Calculated properties

| formula | case | theory | result |
|---|---|---|---|
| gas-phase formation of RuH2(O)F2 and AlH2F from RuH(O)F3 and AlH3 via ligand exchange | - | ωB97X-D3(BJ) | length of the aluminum–hydrogen bond that reacts in the second reactant 1.59 Å; Mayer bond order of the reacting Al-H bond in the second reactant 0.95; Hirshfeld charge on Al in the second reactant 0.49 e |
| reactant complex of the gas-phase ligand exchange NbH3Cp2 + AlCl3 → NbH2Cp2Cl + AlHCl2 | singlet state | ωB97X-D3(BJ) | Al-H bond distance (bond that forms during the reaction) 1.68 Å; Mayer bond index of the Al-H bond that the reaction creates 0.36 |
| transition state of the gas-phase ligand exchange SiH(N(CH3)2)3 + AlCl3 → SiCl(N(CH3)2)3 + AlHCl2 | singlet pathway | ωB97X-D3(BJ) | bond-forming Al···H distance 1.60 Å; Mayer bond order of the incipient Al···H bond 0.62 |
| transition state for the gas-phase ligand-exchange reaction SiH2I2 + AlI3 → SiHI3 + AlHI2 | singlet pathway | ωB97X-D3(BJ) | bond-forming Al···H distance 1.62 Å; Mayer bond order of the incipient Al···H bond 0.60 |
| TS of the protolysis AlH(CH3)2(g) + (CH3)2NNH2(g) → Al(CH3N(CH3)NH)(CH3)2(g) + H2(g) | singlet pathway | ωB97X-D3(BJ) | breaking Al–H bond length 1.83 Å; MBO(Al–H) for the breaking bond 0.45; breaking H–N bond length 1.39 Å; MBO(H–N) for the breaking bond 0.28; bond-forming Al···N distance 1.92 Å; Mayer bond order of the incipient Al···N bond 0.73 |
| gas-phase formation of AlH3 and BH2F from AlH2F and BH3 via ligand exchange | - | ωB97X-D3(BJ) | length of the newly formed Al–H bond in the first product 1.59 Å; Mayer bond order of the new Al-H bond in the first product 0.95; partial atomic charge (Hirshfeld) on Al in product 1 0.49 e; d(B–F) of the new bond in the second product 1.32 Å; Mayer bond index for the B-F bond formed in the second product 1.21; B Hirshfeld charge (product 2) 0.26 e |